{"formula": "Cs2OsO2Br4", "sg": "I4/mmm, No. 139", "xc": "HSE06 hybrid DFT", "computed band gap Eg [eV]": 2.8}
{"formula": "HfMoN", "sg": "P4/nmm, No. 129", "xc": "HSE06 hybrid DFT", "computed band gap Eg [eV]": 0.0}
{"formula": "Ni5Ge3", "sg": "Cmmm, No. 65", "xc": "r2SCAN meta-GGA", "computed band gap Eg [eV]": 0.0}
{"formula": "Co4RhS8", "sg": "C2/m", "xc": "r2SCAN meta-GGA", "computed band gap Eg [eV]": 0.0}
{"formula": "C12H19BiCl2N2", "sg": "P-1, No. 2", "xc": "HSE06 hybrid DFT", "computed band gap Eg [eV]": 4.7}
{"formula": "MnB2", "sg": "Pmmn, No. 59", "xc": "r2SCAN meta-GGA", "computed band gap Eg [eV]": 0.0, "expt.": "MnB2 (P6/mmm): band gap = 0 eV (a metal, no gap)"}
{"formula": "Y3Ge2Se", "sg": "Immm, No. 71", "xc": "r2SCAN meta-GGA", "computed band gap Eg [eV]": 0.0}
{"formula": "Eu2AlH7", "sg": "C2/c, No. 15", "xc": "HSE06 hybrid DFT", "computed band gap Eg [eV]": 2.0}